| formula | case | functional | remark | result |
|---|---|---|---|---|
| W substituting for Si at the coincidence interface of tetragonal WSi$_2$(110) with N-terminated TiN(111) | 1 antisite/0.71 nm², 4:9 surface-cell match, twist angle 0.2°, strain in TiN of 1.2% and 0.4% | DFT-r2SCAN | this method missed its lab check; an idealized interface, with no sites tried inside the TiN | Rice–Wang ΔW$_{sep}$ per antisite atom, antisite on the TiN fracture surface (negative = embrittling) 1.09 eV; areal change in work of separation, antisite atom on the TiN fracture surface 0.25 J m⁻² |
| Si substituting for Co at the coincidence interface of Si-terminated CoSi2(111) with two sheets of graphene | 3:7 surface-cell matching with a 10.9° twist, graphene strained in plane by 0.1% and 0.1%, one antisite per 1.10 nm² | rev-vdW-DF2 | the same calculation in r2SCAN missed its lab check; an idealized interface, with no sites tried inside the graphene | Rice–Wang ΔW$_{sep}$ per antisite atom, antisite on the CoSi$_2$ fracture surface (negative = embrittling) 0.03 eV |
| Co-for-Si substitution at the Si-terminated CoSi$_2$(111)/Ta-terminated TaN(0001) (WC-type) CSL interface | 1 antisite/0.86 nm², 7:12 surface-cell match, twist angle 10.9°, strain in TaN of -2.2% and -2.2% | RPBE | the same calculation in r2SCAN missed its lab check; an idealized interface, with no sites tried inside the TaN; the conductor would break within itself first | Rice–Wang ΔW$_{sep}$ per antisite atom, antisite on the CoSi$_2$ fracture surface (negative = embrittling) -0.46 eV |
| Ru substituting for Al at the metastable form of the coincidence interface of RuAl(110) with O-terminated α-quartz SiO2(0001) | one antisite atom per 1.26 nm², matched at 10:6 surface cells, rotated by 0°, SiO2 strained by 1.1% and -1% | RPBE | the same calculation in r2SCAN missed its lab check; an idealized interface, with no sites tried inside the SiO2; the partner has distorted; the clean interface may be only metastable; the host has moments that may be an artifact; the interface was relaxed in a higher electronic state; the conductor would break within itself first; the fracture surfaces are metastable; the bare oxygen-rich face may have a lower form | Rice–Wang ΔW$_{sep}$ per antisite atom, antisite on the RuAl fracture surface (negative = embrittling) 0.20 eV |
| Co replacing Al at the coincidence heterointerface of CoAl(110) and the Si-terminated (111) face of 3C-SiC | 1 antisite/0.90 nm², 8:11 surface-cell match, twist angle 12.4°, strain in SiC of 3.1% and -3.3% | RPBE | the same calculation in r2SCAN missed its lab check; an idealized interface, with no sites tried inside the SiC; the host has moments that may be an artifact; the interface was relaxed in a higher electronic state; includes a transfer of charge that parted faces wouldn't have | Rice–Wang ΔW$_{sep}$ per antisite atom, antisite on the SiC fracture surface (negative = embrittling) 1.91 eV |
| Si on the Co site at the Σ11 (113)[1$\bar{1}$0] symmetric tilt grain boundary in fluorite CoSi$_2$ | one antisite atom per 0.94 nm² | RPBE | not checked against measurements; the fracture surfaces are metastable | Rice-Wang change in work of separation per antisite atom, with the antisite atom left at its as-cleaved site (negative = embrittling) -1.03 eV |
| W substituting for Si at the coincidence interface of tetragonal WSi2(110) with Si-terminated 3C-SiC(111) | 1 antisite/0.71 nm², 4:9 surface-cell match, twist angle 0.2°, strain in SiC of -1.7% and -2.5% | RPBE | the same calculation in r2SCAN missed its lab check; an idealized interface, with no sites tried inside the SiC | Rice–Wang ΔW$_{sep}$ per antisite atom, antisite on the WSi$_2$ fracture surface (negative = embrittling) -0.09 eV |
| Co substituting for Si at the coincidence interface of B20 CoSi(001) with Ta-terminated WC-type TaN(0001) | one antisite atom per 1.54 nm², matched at 8:21 surface cells, rotated by 0°, TaN strained by -0.5% and -1.5% | DFT-r2SCAN | this method missed its lab check; an idealized interface, with no sites tried inside the TaN; the host has moments that may be an artifact; the interface was relaxed in a higher electronic state; the conductor would break within itself first | Rice–Wang ΔW$_{sep}$ per antisite atom, antisite on the TaN fracture surface (negative = embrittling) 1.66 eV; areal change in work of separation, antisite atom on the TaN fracture surface 0.17 J m⁻² |
| Ni replacing Al at the coincidence heterointerface of NiAl(110) and the Si-terminated (111) face of 3C-SiC | 1 antisite/1.16 nm², 10:14 surface-cell match, twist angle 10.9°, strain in SiC of 1.4% and -0.6% | DFT-r2SCAN | this method missed its lab check; an idealized interface, with no sites tried inside the SiC; includes a transfer of charge that parted faces wouldn't have | Rice–Wang ΔW$_{sep}$ per antisite atom, antisite on the SiC fracture surface (negative = embrittling) 2.04 eV; areal change in work of separation, antisite atom on the SiC fracture surface 0.28 J m⁻² |
| Co substituting for Si at the coincidence interface of B20 CoSi(001) with Ru(0001) | one antisite atom per 0.96 nm², matched at 5:15 surface cells, rotated by 11.6°, Ru strained by 2.5% and -1.4% | DFT-PBEsol | the same calculation in r2SCAN missed its lab check; an idealized interface, with no sites tried inside the Ru; the interface was relaxed in a higher electronic state; the conductor would break within itself first | Rice-Wang change in the work of separation per antisite atom, antisite on the Ru fracture surface (negative if embrittling) 2.20 eV |
| Co incorporated on the Si sublattice where Si-terminated CoSi$_2$(111) meets Ru(0001) in a coincidence lattice | antisite coverage of one per 0.86 nm², surface unit cells matched 7:13, relative rotation 5.2°, 2% and 2% strain on Ru | DFT-r2SCAN | this method missed its lab check; an idealized interface, with no sites tried inside the Ru; the conductor would break within itself first | Rice–Wang ΔW$_{sep}$ per antisite atom, antisite on the CoSi$_2$ fracture surface (negative = embrittling) -0.78 eV; areal change in work of separation, antisite atom on the CoSi$_2$ fracture surface -0.15 J m⁻² |
| Si on a Ni site at the Σ5 (310)[001] symmetric tilt grain boundary of CaF2-type NiSi$_2$ | one antisite atom per 0.92 nm² | DFT-PBEsol | not checked against measurements; the fracture surfaces are metastable; the cut leaves faces that lie above the crystal's plain ones | Rice-Wang change in work of separation per antisite atom, with the antisite atom left at its as-cleaved site (negative = embrittling) -0.69 eV |
| Mo substituting for Si at the coincidence interface of tetragonal MoSi2(110) with β-Si3N4(0001) | one antisite atom per 0.53 nm², matched at 3:1 surface cells, rotated by 29.9°, Si3N4 strained by 3.1% and 2.8% | DFT-PBEsol | the same calculation in r2SCAN missed its lab check; an idealized interface, with no sites tried inside the Si3N4; the fracture surfaces are metastable; includes a transfer of charge that parted faces wouldn't have | Rice–Wang ΔW$_{sep}$ per antisite atom, antisite on the Si$_3$N$_4$ fracture surface (negative = embrittling) 2.62 eV |
| NiAl (CsCl prototype), Σ5 (310)[001] symmetric tilt GB, Al on Ni site | one antisite atom per 0.78 nm² | DFT-PBEsol | not checked against measurements | E$_{seg}$(free surface) − E$_{seg}$(interface) per antisite atom in the Rice-Wang model, with E$_{seg}$ negative if bound and the most stable site on either fracture surface -1.17 eV |
| Al substituting for Sc at the coincidence interface of Al3Sc(111) with N-terminated WC-type TaN(0001) | one antisite atom per 0.87 nm², matched at 1:4 surface cells, rotated by 0°, TaN strained by -1.6% and -1.6% | RPBE | the same calculation in r2SCAN missed its lab check; an idealized interface, with no sites tried inside the TaN; the conductor would break within itself first; the fracture surfaces are metastable | Rice–Wang ΔW$_{sep}$ per antisite atom, antisite on the Al$_3$Sc fracture surface (negative = embrittling) 0.16 eV |
| Si substituting for Co at the coincidence interface of B20 CoSi(001) with Ti(0001) | antisite coverage of one per 1.15 nm², surface unit cells matched 6:15, relative rotation 0°, 3.4% and -0.5% strain on Ti | DFT-r2SCAN | this method missed its lab check; an idealized interface, with no sites tried inside the Ti; the partner has distorted; a lower, rearranged form isn't counted; may not be fully relaxed; the host has moments that may be an artifact; the interface was relaxed in a higher electronic state; the conductor would break within itself first | Rice-Wang change in the work of separation per antisite atom, antisite on the Ti fracture surface (negative if embrittling) -0.78 eV; change in the work of separation per area (antisite atom on the Ti fracture surface) -0.11 J/m² |
| Si substituting for Ti at the coincidence interface of C54 TiSi2(001) with two sheets of graphene | one antisite atom per 0.59 nm², matched at 1:4 surface cells, rotated by 0.1°, graphene strained by -2.8% and -3.4%, with a the shortest axis and c the longest | RPBE+D4 | the same calculation in r2SCAN missed its lab check; an idealized interface, with no sites tried inside the graphene | Rice–Wang ΔW$_{sep}$ per antisite atom, antisite on the TiSi$_2$ fracture surface (negative = embrittling) -0.19 eV |
| Ni substituting for Al at the coincidence interface of NiAl(110) with two sheets of graphene | 9:20 surface-cell matching with a 30° twist, graphene strained in plane by 0.8% and -1.2%, one antisite per 1.04 nm² | RPBE+D4 | the same calculation in r2SCAN missed its lab check; an idealized interface, with no sites tried inside the graphene | Rice–Wang ΔW$_{sep}$ per antisite atom, antisite on the NiAl fracture surface (negative = embrittling) -0.03 eV |
| IrAl (CsCl prototype), Σ5 (310)[001] symmetric tilt GB, Al on Ir site | one antisite atom per 0.85 nm² | RPBE | not checked against measurements | E$_{seg}$(free surface) − E$_{seg}$(interface) per antisite atom in the Rice-Wang model, with E$_{seg}$ negative if bound and the most stable site on either fracture surface -1.21 eV |
| Sc substituting for Al at the coincidence interface of Al3Sc(111) with two sheets of graphene | 3:16 surface-cell matching with a 30° twist, graphene strained in plane by 1.8% and 1.8%, one antisite per 0.87 nm² | r2SCAN+rVV10 | the same calculation in r2SCAN missed its lab check; an idealized interface, with no sites tried inside the graphene | Rice-Wang change in the work of separation per antisite atom (negative if embrittling) (antisite atom on the graphene fracture surface) 4.02 eV; change in the work of separation per area (antisite atom on the graphene fracture surface) 0.74 J/m² |
| Si on the Ti site at the (131) twin boundary in C54 TiSi$_2$ | one antisite atom per 0.73 nm², with a the shortest axis and c the longest | RPBE | not checked against measurements | E$_{seg}$(free surface) − E$_{seg}$(interface) per antisite atom in the Rice-Wang model, with E$_{seg}$ negative if bound and the most stable site on either fracture surface -1.74 eV |
| Si on the Ni site at the (101) twin boundary in MnP-type NiSi | one antisite atom per 1.01 nm² | RPBE | not checked against measurements; the fracture surfaces are metastable | Rice-Wang change in work of separation per antisite atom, with the antisite atom left at its as-cleaved site (negative = embrittling) -0.69 eV |
| Mo substituting for Si at the coincidence interface of tetragonal MoSi2(110) with Ru(0001) | antisite coverage of one per 1.24 nm², surface unit cells matched 7:19, relative rotation 4.2°, 1.6% and 1.3% strain on Ru | DFT-r2SCAN | this method missed its lab check; an idealized interface, with no sites tried inside the Ru; the conductor would break within itself first | Rice-Wang change in the work of separation per antisite atom, antisite on the Ru fracture surface (negative if embrittling) 1.34 eV; change in the work of separation per area (antisite atom on the Ru fracture surface) 0.17 J/m² |
| Mo_Si at the (103)[010] symmetric tilt grain boundary in C11b MoSi$_2$ | one antisite atom per 0.99 nm² | RPBE | not checked against measurements | E$_{seg}$(free surface) − E$_{seg}$(interface) per antisite atom in the Rice-Wang model, with E$_{seg}$ negative if bound and the most stable site on either fracture surface -0.76 eV |